Computed values

Formula; Space group; System; Theory; Remark; Result
homolytic cleavage of the Ni–O bond in gaseous NiO; -; -; B2GP-PLYP-D3(BJ)//ωB97X-D3(BJ); "not checked against measurements; the double hybrid and the other functionals disagree; spin-contaminated"; bond dissociation energy D_0 2.67 eV
wurtzite GaN; P63mc; interstitial Ir, net spin 1 μB at charge 0 and 0 μB at charge -1; HISS; such values missed their lab check; "vertical optical emission energy, conduction band to defect, charge 0 before capture 0.30 eV; vertical defect-to-conduction-band transition energy, initial charge -1 1.60 eV; vertical PL energy, valence band hole captured by the defect at q = -1 2.46 eV; vertical optical transition energy for hole ionization at q = 0 3.76 eV"
short-circuited Hf(0001)/Hf₀.₅Zr₀.₅O₂(001)/Hf(0001) capacitor with a polar Pca2_1 film; -; 8 cation planes thick, ordered alloy, hcp Hf strained to fit the film, abrupt single-domain model, polarization counted from cubic fluorite, at the interface that the polarization points away from; r²SCAN+rVV10; "not checked against measurements; the electrode is strained by up to 5.1%"; "number of contacts from film O to electrode Hf, normalized by interface area 22.7 per nm²; shortest O(film)–Hf(electrode) distance 2.15 Å; mean contact distance d(O_film–Hf_electrode) 2.24 Å; Hf(film)–Hf(electrode) contacts per unit interface area 12.6 per nm²; d_min(film Hf–electrode Hf) 3.07 Å; mean interatomic distance for film–electrode Hf···Hf contacts 3.50 Å"
1T-CoTe₂; -; r²SCAN geometry; DFT-PBEsol; without dispersion, so weakly bound layers or chains may lie too far apart; average carrier speed at the Fermi level 5.87 ×10⁵ m/s